Simulation summary

At the r2SCAN with semicore states level, an O atom (bonded to 1 In and 2 Ga at 1.84 to 2.12 Å) in glassy InGaZnO<sub>4</sub> (defect-free, quenched sample 3) (remark: such values missed their lab check; a learned potential made the glass) shows a quadrupole coupling C_Q of ¹⁷O of 5.45 MHz.